DFT results

Ru2PtNi (space group P3m1), -1% biaxial strain in the (0001) plane by GGA-PBEsol -> mean magnitude of the group velocity on the Fermi surface 3.195 10⁵ m/s, energy relative to the unstrained structure 4.644 meV per atom, average in-plane normal stress (+ tensile, − compressive) -5.711 GPa
cubic In3Lu (space group #221) by PW91 (remark: doubtful) -> mean magnitude of the group velocity on the Fermi surface 7.674 10⁵ m/s
L11 CuNi (space group R-3m) by rVV10 -> mean magnitude of the group velocity on the Fermi surface 3.523 10⁵ m/s, maximum local spin moment 0.000 μB
cubic CdLi2Pd (space group #225) by GGA-PBE (remark: doubtful) -> mean magnitude of the group velocity on the Fermi surface 8.772 10⁵ m/s
YSn2Pb (space group P4/mmm) by GGA-PBEsol (remark: doubtful) -> mean magnitude of the group velocity on the Fermi surface 6.126 10⁵ m/s
Nb2CuAl (space group Pmmm), +0.5% biaxial strain in the (001) plane by LAK (remark: doubtful) -> mean magnitude of the group velocity on the Fermi surface 3.754 10⁵ m/s
L12 Rh3Ti by PBEsol+SOC (remark: doubtful) -> mean magnitude of the group velocity on the Fermi surface 3.908 10⁵ m/s
cubic FeTi (space group #221) by WC -> mean magnitude of the group velocity on the Fermi surface 4.399 10⁵ m/s
rock-salt AsSn, shear strain of +1.2% between the [110] and [001] directions by LDA (VWN) -> mean magnitude of the group velocity on the Fermi surface 14.33 10⁵ m/s
half-Heusler CoNbSb (space group #216) by vdW-DF2 -> mean magnitude of the group velocity on the Fermi surface 1.667 10⁵ m/s
CoFe (space group Pm-3m), +1% uniaxial strain along [111] by GGA-PBEsol (remark: doubtful) -> mean magnitude of the group velocity on the Fermi surface 3.328 10⁵ m/s
hexagonal B2Ho (space group #191) by GGA-PBEsol -> mean magnitude of the group velocity on the Fermi surface 1.630 10⁵ m/s, maximum local spin moment 3.765 μB
cubic MgNi (space group #221) by GGA-PBEsol (remark: doubtful) -> mean magnitude of the group velocity on the Fermi surface 4.153 10⁵ m/s
rhombohedral GePbSn2 (space group #160) by GGA-PBE (remark: doubtful) -> mean magnitude of the group velocity on the Fermi surface 6.140 10⁵ m/s
rhombohedral Mn2STe (space group #166), -2.4% [0001] uniaxial strain by GGA-PBEsol -> mean magnitude of the group velocity on the Fermi surface 2.411 10⁵ m/s, maximum local spin moment 3.621 μB, energy relative to the unstrained structure 2.349 meV per atom, uniaxial stress σ (positive in tension) -1.679 GPa
trigonal Bi2PbSn (space group #156) by SCAN (remark: doubtful) -> mean magnitude of the group velocity on the Fermi surface 6.025 10⁵ m/s